Computed values

With DFT (PBEsol), we obtain for a neutral F interstitial in hexagonal diamond (carbon) (relative to the pure elements, supercell of 72 atoms) a formation energy of 11.61 eV.
Calculations on a neutral missing Nb atom in NbW<sub>3</sub> (space group No. 123) (supercell of 32 atoms, under niobium-rich conditions) with DFT (PBEsol) yield a formation energy of 4.87 eV.
Calculations on a neutral C vacancy (next to 3 Hf and 3 Ti) in Ti3Hf2C2N3 (space group R3m) (40-atom cell, from the pure elements) with LAK (remark: doubtful: it includes the strain energy of another functional's geometry) yield a formation energy of 1.77 eV.
With DFT-LDA, we obtain for a neutral missing N atom (site 5 of 5) in YSc<sub>2</sub>In<sub>2</sub>N<sub>5</sub> (space group No. 160) (relative to the pure elements, supercell of 30 atoms) (remark: doubtful: it includes the strain energy of another functional's geometry) a formation energy of 2.73 eV.
With r2SCAN meta-GGA, we obtain for a neutral Sb vacancy (site 1 of 2) in In4PSb3 (space group Pmm2) (32-atom cell, from the pure elements) (remark: doubtful: it includes the strain energy of another functional's geometry) a formation energy of 2.82 eV.
With SevenNet-l3i5 (machine-learned potential), we obtain for a neutral N self-interstitial in GaAlN<sub>2</sub> (space group No. 166) (relative to the pure elements, supercell of 32 atoms) a formation energy of 2.31 eV.
With r2SCAN meta-GGA, we obtain for a neutral missing N atom in gamma-tin(IV) nitride (supercell of 28 atoms, under tin-rich conditions) a formation energy of 1.94 eV.
Calculations on a neutral C vacancy in TaC (space group F-43m) (32-atom cell, C-rich) with PET-MAD-S 1.6 (machine-learned potential) yield a formation energy of 2.09 eV.
Calculations on a neutral missing Sr atom in cubic perovskite strontium titanium oxide (relative to the pure elements, supercell of 40 atoms) with MACE-MPA-0 (machine-learned potential) yield a formation energy of 7.69 eV.
With DFT (PBE), we obtain for a neutral missing Al atom in Na<sub>2</sub>Al<sub>2</sub>SiGe (space group No. 99) (relative to the pure elements, supercell of 24 atoms) a formation energy of 1.31 eV.
Calculations on a neutral missing Sn atom (site 3 of 4) in Si<sub>3</sub>GeSn<sub>2</sub> (space group No. 1) (relative to the pure elements, supercell of 24 atoms) with PET-OMAD-S (machine-learned potential) yield a formation energy of 1.99 eV.
With MACE-MPA-0 (machine-learned potential), we obtain for neutral Mn on the Te site in Zr<sub>6</sub>MnTe<sub>2</sub> (space group No. 157) (relative to the pure elements, supercell of 27 atoms) a formation energy of 2.41 eV.